With r²SCAN, we obtain for the V_N + 2F defect close to the interface of Si3N4 on the polar faces of GaN (Si3N4/GaN interface #2 (N-polar, (000-1)), 1.4 Å on the amorphous Si3N4 side) (remark: one site in one model; the same calculation in HSE06 missed its lab check) a thermodynamic charge transition level ε(+1/-1) referenced to the GaN valence band maximum of 1.68 eV.

With TASK, we obtain for interstitial H near the interface of SiO2 on the polar faces of GaN (1.6 Å into the amorphous SiO2 from interface 1, the Ga face, (0001), of GaN against SiO2, bonded to 1 O at charge +1, bonded to 1 Ga at charge -1) (remark: one site in one model; the same calculation in HSE06 missed its lab check) a thermodynamic charge transition level ε(+1/-1) referenced to the GaN valence band maximum of 1.77 eV.

With HSE, we obtain for V_Ga near the Al2SiO5/GaN(0001) interface (interface 1: Ga-polar GaN(0001) against Al2SiO5, site 6.1 Å into GaN with 4 N neighbours) (remark: one site in one model; a metastable level; a broken-symmetry spin state; this method missed its lab check) a thermodynamic charge transition level ε(+1/0) referenced to the GaN valence band maximum of 0.69 eV, a distance below the GaN CBM of the Fermi level at which charge states +1 and 0 have equal formation energy of 2.52 eV, a trap energy ET − EV for the +1/0 transition, with respect to the a-Al2SiO5 valence band of 1.47 eV and an energy from the +1/0 transition level up to the amorphous Al2SiO5 CBM of 4.24 eV.